DFT (PBEsol) predicts that GaAlIn₂P₂Sb₂ [Cm, monoclinic] ((010) in-plane biaxial strain of -1.6%) (remark: without LO-TO splitting) has an ω_max(Γ) of 373 cm-1. PET-OMat-S (machine-learned potential) gives GaAlB2N4 [Amm2] a bulk modulus of 248 GPa. DFT (LDA) gives Sb₃InSe₂S₂Te₂ [Cm, monoclinic] (remark: doubtful: it includes the strain energy of another functional's geometry) a formation enthalpy of -0.29 eV per atom. DFT (r2SCAN) gives CrTa₂Ti₂ [P-1, triclinic] a volume per atom of 16.2 Å³/atom. WC predicts that SnAlAgTe₄ [I-4, tetragonal] (remark: doubtful: it includes the strain energy of another functional's geometry) has a formation enthalpy of -0.19 eV per atom. DFT (LDA) predicts that zirconium ditelluride [R-3m, rhombohedral] has a lowest zone-center optical phonon frequency (negative if imaginary) of 99.66 cm-1. HSE06+D3 predicts that PbBrI [R-3m, rhombohedral] (external pressure of 1 GPa) has a lattice parameter a of 4.478 Å, a lattice parameter c of 39.03 Å, a crystal density of 6.085 g cm⁻³, a mean nearest-neighbour (NN) spacing of 3.122 Å, a shortest center-to-vertex distance in the I coordination polyhedron of 3.205 Å and a maximum first-shell bond length around iodine of 3.205 Å. MS2 gives BSi2As [I-42d] a hole effective mass (harmonic mean over directions) of 0.287 mₑ. hybrid DFT (HSE06) gives Cd₄SSe₂Te [P-4m2, tetragonal] a lowest zone-center optical phonon frequency (negative if imaginary) of 35.26 cm-1. LDA+SOC gives TiZrSe₃Te [P3m1, trigonal] an electronic DOS in a window of about ±0.2 eV centered on the Fermi energy of 0.289 states/eV per atom. r2SCAN+D3(BJ) gives Pt₂ZrS₅Se [P3m1, trigonal] a volume per atom of 20.3 Å³/atom. DFT (PBEsol) predicts that Al₂Ga₅P₄As₃ [R3m, rhombohedral] has a CBM effective mass of 0.11 mₑ. hybrid DFT (HSE06) predicts that ZnCaSi [Imma, orthorhombic] (at the lattice parameters of CaAlSi) has an electronic DOS in a window of about ±0.2 eV centered on the Fermi energy of 0.299 states/eV per atom. HSE12 gives CsAgHfF6 [P312] (+6.75% shear strain between [1-100] and [11-20]) a calculated min. direct gap of 6.034 eV, an E(ε) − E(0) of 1.818 meV per atom and a τ of 0.386 GPa. DFT (r2SCAN) predicts that AlIr [P3m1, trigonal] (at the lattice parameters of NiAl) has an electronic DOS in a window of about ±0.2 eV centered on the Fermi energy of 0.461 states/eV per atom, a free-carrier plasma energy averaged over all directions of 5.773 eV, an unscreened plasma energy in the basal plane of 6.351 eV, a Drude plasma energy ħω_p along the c axis of 4.396 eV, a directionally averaged resistivity–mean free path product of 9.289 10⁻¹⁶ Ω m² and a ρλ perpendicular to the c-axis of 7.638 10⁻¹⁶ Ω m². WC predicts that SnCd₂GeN₄ [I-4, tetragonal] has a volume per atom of 14.2 Å³/atom.